crystal  space group  method  result  experiment
TlNdSe<sub>2</sub>  R-3m  r²SCAN+rVV10  mass density 6.92 g/cm^3; energy relative to competing phases -30 meV/atom  -
KTi3TaO9  Pmn21  r2SCAN  mass density 4.67 g/cm^3; energy relative to competing phases 8 meV/atom; atomisation energy per atom 6.64 eV per atom  -
Pb2BrCl3  Pmn21  r²SCAN+rVV10  mass density 6.26 g/cm^3; energy relative to competing phases 3 meV/atom; atomisation energy per atom 3.30 eV per atom  -
AcCuSi3  I4mm  PBEsol  mass density 6.83 g/cm^3; Fermi-level density of states 0.39 per eV per atom  -
Rh<sub>3</sub>Pb  Pm-3m  r2SCAN  mass density 13.54 g/cm^3; atomisation energy per atom 4.72 eV per atom; Fermi-level density of states 1.054 per eV per atom  -
RbK2(SeO3)F  #8  r2SCAN  mass density 3.28 g/cm^3; energy relative to competing phases 20 meV/atom; atomisation energy per atom 3.72 eV per atom  -
ScICl<sub>4</sub>  C2/m  r²SCAN+rVV10  mass density 3.11 g/cm^3; energy relative to competing phases 60 meV/atom; atomisation energy per atom 3.52 eV per atom  -
AlSbO<sub>3</sub>  R-3  r²SCAN+D4  mass density 4.68 g/cm^3  -
rhombohedral cesium germanium bromide  R3m  optB86b-vdW  mass density 4.28 g/cm^3; energy relative to competing phases -18 meV/atom  -
RbSrRh4As4  Cmmm  r2SCAN  mass density 6.99 g/cm^3; energy relative to competing phases 32 meV/atom; atomisation energy per atom 4.35 eV per atom; Fermi-level density of states 0.46 per eV per atom  -
Li<sub>2</sub>CaSi  Fm-3m  r2SCAN  mass density 1.93 g/cm^3; energy relative to competing phases 16 meV/atom; atomisation energy per atom 2.85 eV per atom  -
SnS<sub>2</sub>O<sub>6</sub>F<sub>2</sub>  P2<sub>1</sub>/c  r²SCAN+rVV10  mass density 3.38 g/cm^3; energy relative to competing phases 47 meV/atom; atomisation energy per atom 4.20 eV per atom  -
Pt6HgIn5  Imm2  r²SCAN+rVV10  mass density 13.26 g/cm^3; energy relative to competing phases 30 meV/atom; atomisation energy per atom 4.74 eV per atom; Fermi-level density of states 0.28 per eV per atom  -
La4GeI5  C2/m  r²SCAN+rVV10  mass density 5.48 g/cm^3; energy relative to competing phases 10 meV/atom; atomisation energy per atom 4.37 eV per atom; Fermi-level density of states 0.50 per eV per atom  -
Ra<sub>2</sub>NI  P-3m1  r²SCAN+rVV10  mass density 7.39 g/cm^3; energy relative to competing phases -29 meV/atom; atomisation energy per atom 3.55 eV per atom  -
ordered K<sub>0.5</sub>Li<sub>0.5</sub>I  Pna2<sub>1</sub>  r2SCAN  mass density 3.24 g/cm^3; energy relative to competing phases 31 meV/atom; atomisation energy per atom 2.75 eV per atom  -
ScGeAsS<sub>2</sub>  Pmn2<sub>1</sub>  r2SCAN  mass density 3.82 g/cm^3; energy relative to competing phases 39 meV/atom; atomisation energy per atom 4.49 eV per atom  -
LiBaRhF<sub>6</sub>  P312  r2SCAN  mass density 4.38 g/cm^3; energy relative to competing phases 40 meV/atom; atomisation energy per atom 4.52 eV per atom  -
Cs<sub>2</sub>KBiCl<sub>6</sub>  Fm-3m  r²SCAN+rVV10  mass density 3.43 g/cm^3; energy relative to competing phases 24 meV/atom; atomisation energy per atom 3.23 eV per atom  -
Y<sub>2</sub>AgCd  P4/mmm  r2SCAN  mass density 6.62 g/cm^3; energy relative to competing phases 5 meV/atom; atomisation energy per atom 3.40 eV per atom; Fermi-level density of states 0.73 per eV per atom  -
L12 La<sub>3</sub>In  -  r2SCAN  mass density 6.73 g/cm^3; atomisation energy per atom 3.93 eV per atom; Fermi-level density of states 1.183 per eV per atom  -
KCaP  P6<sub>3</sub>/mmc  r²SCAN+rVV10  mass density 2.46 g/cm^3; atomisation energy per atom 3.11 eV per atom  -
CsCu<sub>2</sub>S<sub>2</sub>  P4/mbm  r²SCAN+rVV10  mass density 4.03 g/cm^3; atomisation energy per atom 3.67 eV per atom; Fermi-level density of states 0.344 per eV per atom  -
LiBF<sub>4</sub> (lithium tetrafluoroborate)  C222<sub>1</sub>  r2SCAN  mass density 2.00 g/cm^3; atomisation energy per atom 5.05 eV per atom  LiBF4 (orthorhombic): density = 1.967 g/cm³